Simulation summary

Task: estimate the DFT-PBEsol result for CoNi4Pd2 (R3m).
Answer: magnetic moment 0.69 Bohr magnetons per atom